1. orthorhombic AlGaCoFe (space group Pmmm): r²SCAN Al quadrupolar coupling constant C_Q (absolute value) 3.13 MHz, highest Al NQR frequency 0.833 MHz
2. trigonal NbTaCS₂ (space group P3m1): r²SCAN+rVV10 Nb quadrupolar coupling constant C_Q (absolute value) 24.6 MHz, highest Nb NQR frequency 4.10 MHz, V_zz(C) 0.16 ×10²¹ V/m², η_Q(C) 0.00
3. CuZnP2O7 (space group P-1): r²SCAN+U Zn quadrupolar coupling constant C_Q (absolute value) 13.8 MHz, highest Zn NQR frequency 3.96 MHz
4. tetragonal In₂Pd₅Ti (space group I4/mmm): r²SCAN In quadrupolar coupling constant C_Q (absolute value) 133 MHz, highest In NQR frequency 22.2 MHz
5. orthorhombic MoVB₄ (space group Immm): r²SCAN Mo quadrupolar coupling constant C_Q (absolute value) 1.71 MHz, highest Mo NQR frequency 0.465 MHz, V_zz(B) 0.30 ×10²¹ V/m², η_Q(B) 0.17, B quadrupolar coupling constant C_Q (absolute value) 0.290 MHz, highest B NQR frequency 0.146 MHz
6. CuTaSe3 (space group Pnma): r²SCAN Ta quadrupolar coupling constant C_Q (absolute value) 873 MHz, highest Ta NQR frequency 187 MHz
7. LaIr3Ga4 (space group P4/mmm): r²SCAN Ga quadrupolar coupling constant C_Q (absolute value) 5.10 MHz, highest Ga NQR frequency 2.67 MHz
8. tetragonal SnGaPdIrSr (space group P4/nmm): r²SCAN Pd quadrupolar coupling constant C_Q (absolute value) 70.7 MHz, highest Pd NQR frequency 21.2 MHz, V_zz(Ga) 5.06 ×10²¹ V/m², η_Q(Ga) 0.00, Ga quadrupolar coupling constant C_Q (absolute value) 20.9 MHz, highest Ga NQR frequency 10.5 MHz
9. Cs2La10Co2I17 (space group C2/m): r²SCAN+rVV10 Co quadrupolar coupling constant C_Q (absolute value) 197 MHz, highest Co NQR frequency 42.0 MHz
10. tetragonal ordered SrIn₀.₅Al₃.₅ (space group P-4m2): r²SCAN In quadrupolar coupling constant C_Q (absolute value) 161 MHz, highest In NQR frequency 26.8 MHz
11. monoclinic In₂Au₆Ti (space group C2/m): r²SCAN In quadrupolar coupling constant C_Q (absolute value) 147 MHz, highest In NQR frequency 23.5 MHz
12. monoclinic Zn₁₁CoSc (space group C2/m): r²SCAN Co quadrupolar coupling constant C_Q (absolute value) 21.9 MHz, highest Co NQR frequency 4.47 MHz
13. trigonal Ba₃O₂S (space group P-3m1): r²SCAN S quadrupolar coupling constant C_Q (absolute value) 2.41 MHz, highest S NQR frequency 1.21 MHz
14. orthorhombic Co₅Zr₂B₄ (space group Fmmm): r²SCAN B quadrupolar coupling constant C_Q (absolute value) 0.913 MHz, highest B NQR frequency 0.490 MHz
15. tetragonal V₂SrF₁₂ (space group P-4m2): r²SCAN+rVV10 V quadrupolar coupling constant C_Q (absolute value) 1.99 MHz, highest V NQR frequency 0.382 MHz
16. hexagonal InPt₃Pd₃ (space group P6₃/m): r²SCAN In quadrupolar coupling constant C_Q (absolute value) 73.8 MHz, highest In NQR frequency 12.3 MHz
17. Rb2BaPb2S4 (space group C2/m): r²SCAN+rVV10 Ba quadrupolar coupling constant C_Q (absolute value) 40.7 MHz, highest Ba NQR frequency 20.4 MHz, V_zz(Pb) -21.0 ×10²¹ V/m², η_Q(Pb) 0.04
18. monoclinic MoKBr₆ (space group C2/c): r²SCAN+U+rVV10 Mo quadrupolar coupling constant C_Q (absolute value) 4.25 MHz, highest Mo NQR frequency 1.13 MHz
19. lithium tetrahydroborate phase III: r²SCAN B quadrupolar coupling constant C_Q (absolute value) 0.198 MHz, highest B NQR frequency 0.112 MHz
20. monoclinic MnH₂Cl₂ (space group C2/m): r²SCAN+U+rVV10 H quadrupolar coupling constant C_Q (absolute value) 0.225 MHz, highest H NQR frequency 0.169 MHz, V_zz(Cl) -2.23 ×10²¹ V/m², η_Q(Cl) 0.01, Cl quadrupolar coupling constant C_Q (absolute value) 4.40 MHz, highest Cl NQR frequency 2.20 MHz
21. ScHfNb2C4 (space group R3m): r²SCAN Hf quadrupolar coupling constant C_Q (absolute value) 409 MHz, highest Hf NQR frequency 87.6 MHz
22. tetragonal GaSrBa₃ (space group P4₂/mnm): r²SCAN Ga quadrupolar coupling constant C_Q (absolute value) 24.6 MHz, highest Ga NQR frequency 12.3 MHz
23. monoclinic Ga₂MgBr₈ (space group C2/c): r²SCAN+rVV10 Ga quadrupolar coupling constant C_Q (absolute value) 16.9 MHz, highest Ga NQR frequency 8.64 MHz
24. monoclinic Zn₂Pd₂Mg₇ (space group C2/m): r²SCAN Zn quadrupolar coupling constant C_Q (absolute value) 10.5 MHz, highest Zn NQR frequency 2.79 MHz